{"formula": "MnNiSe2", "sg": "P-4m2", "xc": "r2SCAN+rVV10", "E_f [eV/atom]": -0.25}
{"formula": "Hf2TaWSi2", "sg": "P2_1/m, no. 11", "case": "m/n superlattice, m = 4, n = 4", "xc": "r²SCAN", "density ρ [g cm⁻³]": 12.72, "mean NN distance [Å]": 2.607, "lattice constant a [Å]": 8.296, "b [Å]": 3.536, "c-axis length [Å]": 13.85, "cell angle beta (conventional cell) [°]": 90.08}
{"formula": "PdAuSn8", "sg": "C222, no. 21", "case": "m/n superlattice, m = 1, n = 1", "xc": "HSE", "remark": "doubtful: it includes the strain energy of another functional's geometry", "E_f [eV/atom]": -0.13}
{"formula": "Ni6MnBi", "sg": "Fm-3m, no. 225", "case": "m/n superlattice, m = 1, n = 1", "xc": "HISS", "calculated band gap [eV]": 0.00}
{"formula": "ordered Ba0.5Sr0.5At2", "sg": "P-3m1, no. 164", "case": "m/n superlattice, m = 1, n = 1", "xc": "rev-vdW-DF2", "hole effective mass mh* harmonically averaged over directions [mₑ]": 0.551}
{"formula": "NiPtAl4", "sg": "Pmmn, no. 59", "case": "m/n superlattice, m = 2, n = 2", "xc": "MACE-MPA-0 (machine-learned potential)", "B0 [GPa]": 109}
{"formula": "ordered Zr2Te0.25Se0.5S0.25", "sg": "Cm, no. 8", "case": "m/n superlattice, m = 1, n = 1", "xc": "r²SCAN", "E_f [eV/atom]": -0.96}
{"formula": "3R-WSe2", "sg": "R3m", "xc": "r2SCAN+rVV10", "Voigt–Reuss–Hill shear modulus [GPa]": 35.83, "Young's modulus (Voigt–Reuss–Hill average) [GPa]": 87.18, "second-order elastic constant C11 [GPa]": 203.2, "second-order elastic constant C12 [GPa]": 43.07, "second-order elastic constant C13 [GPa]": 13.23, "second-order elastic constant C33 [GPa]": 43.64, "experimental value": "WSe2 (P63/mmc): Young's modulus = 258.6 GPa (monolayer)"}
{"formula": "TaWAs2", "sg": "Pmc2_1, no. 26", "case": "m/n superlattice, m = 1, n = 1", "xc": "r²SCAN", "density ρ [g cm⁻³]": 12.50, "mean NN distance [Å]": 2.551, "lattice constant a [Å]": 3.488, "b [Å]": 6.346, "c-axis length [Å]": 6.179, "mean W–neighbor distance (8 nearest neighbors) [Å]": 2.681}
{"formula": "cubic antiperovskite Ca3GeO", "sg": "Pm-3m, no. 221", "xc": "GGA-PBEsol", "E_f [eV/atom]": -1.61}
{"formula": "ordered Ba0.5Ca0.5Mg2Sb2", "sg": "Cmme, no. 67", "case": "m/n superlattice, m = 2, n = 2", "xc": "DFT-LDA", "remark": "doubtful", "hole effective mass mh* harmonically averaged over directions [mₑ]": 0.328}
{"formula": "WV4Al", "sg": "F-43m, no. 216", "xc": "HISS+SOC", "density of electronic states g(E) within roughly 0.4 eV on either side of the Fermi level [states/eV per atom]": 0.792}